We ran rVV10 on orthorhombic BaPbZr₂O₆ (barium lead zirconium oxide) [#25] (-1.5% uniaxial strain along [001]) and found that its atomic volume is 15.1 Å³/atom.
We ran PBE on cubic MgZnAl₄O₈ (magnesium zinc aluminum oxide) [#216] (+2.4% biaxial strain in the (001) plane) and found that its mass density is 3.881 g/cm^3, its nearest-neighbor distance averaged over all atoms is 1.926 Å, its minimum first-shell distance around O is 1.914 Å, its maximum distance from O to its first-shell neighbors is 1.991 Å and its strain component in the direction normal to (001) is -2.603 %.
When tetragonal Mo₂RuCu intermetallic [#99] is calculated with LAK, the DOS within ~0.2 eV of E_F is 0.861 states/eV per atom and the ⟨v_F⟩ is 2.869 10⁵ m/s.
When tetragonal La₄AgHgCu₂Sb₈ [#121] (-2% uniaxial strain along [001]) is calculated with PET-MAD-S 1.6 (machine-learned potential), the atomic volume is 25.9 Å³/atom.
When tetragonal Zr₃Ga₂ intermetallic [#127] (-0.75% biaxial strain in the (001) plane) is calculated with PET-OMAD-S (machine-learned potential), the E_strain is 1.093 meV per atom and the mean biaxial stress (tension positive) is -1.155 GPa.
When tetragonal GeTiO₃ [#99] is calculated with MACE-MPA-0 (machine-learned potential), the atomic volume is 13.5 Å³/atom.
When Si2CO6 [C222] (at 2.5 GPa) is calculated with HSE06@PBE, the calculated min. direct gap is 8.079 eV.
We ran PBE+D3(BJ) on trigonal Ga₂AlAsSb₂ [#156] and found that its formation enthalpy is -0.17 eV atom⁻¹.
We ran r2SCAN on bcc iron [#229] and found that its Θ_D (elastic) is 427.9 K. In the lab, Fe (Im-3m) shows a Debye temperature of 470 K (α).
We ran PET-OMat-S (machine-learned potential) on tetragonal EuSrVO₄ (europium strontium vanadium oxide) [#107] (-1% uniaxial strain along [100]) and found that its E_strain is 0.335 meV per atom and its uniaxial stress σ (positive in tension) is -0.860 GPa.
We ran PBEsol on trigonal Si₆O [#163] (on the lattice of Ge6O) and found that its DOS within ~0.4 eV of E_F is 0.442 states/eV per atom.
When trigonal Ta₃Re₇ intermetallic [#156] (at 2 GPa) is calculated with SevenNet-0 (machine-learned potential), the atomic volume is 16.0 Å³/atom.
We ran PET-OMAD-S (machine-learned potential) on rhombohedral ZrSiC₂ [#160] and found that its atomic volume is 13.2 Å³/atom.
When rhombohedral InBBi₂ [#160] is calculated with PBEsol, the DOS within ~0.2 eV of E_F is 0.502 states/eV per atom and the ⟨v_F⟩ is 6.825 10⁵ m/s.
When trigonal NaLiNbO₂ (sodium lithium niobium oxide) [#156] is calculated with PBE+D3(BJ), the formation enthalpy is -1.75 eV atom⁻¹.
When WN [P63/mmc] is calculated with revPBE (remark: doubtful: it includes the strain energy of another functional's geometry), the formation enthalpy is -0.03 eV atom⁻¹. When WN (phase not stated) is measured, the formation enthalpy is -24 kJ/mol.